Computed values

Compound  System  Method  Remark  Core-level Hf 4f7/2 binding energy (from the vacuum level of the adsorbate-free surface, calibrated to one measured line) [eV]
non-crystalline HfO₂ carrying 6.7 OH per nm² of surface  Hf atom (in Cl2Hf; bonded to 2 Cl, and to 4 O of the surface) of the adsorbed product of the step O-H* + O-HfCl3* → (O)2HfCl2* + HCl (earlier: HfCl4 binds at O-H and loses Cl as HCl), coverage 0.84 per nm²  HSE06 ΔSCF on r2SCAN+rVV10 geometries  its lab check passed, but had no case like this; one small patch, and a learned potential made the glass; its calibration, in a metal, may not carry over; the product may have lower forms; less sure for a transition metal in a compound  21.02